DFT results

[r2SCAN's bands fitted to HSE06's (with spin-orbit coupling)] Mg3ZnTe4 in I-42m, temperature: 600, bands: hse06, carriers: electrons, doping: 19: band-gap energy of the bands employed, from HSE06 with spin-orbit coupling (SOC) = 2.72 eV